Calculated properties

## Mg2Pd4Sn3, film, in (001) orientation,, thickness ≈ 9 Å, indexed as {0001} in the underlying hexagonal cell, Si substituted for the outermost Sn
DFT (PBEsol) results
electron work function: 4.96 eV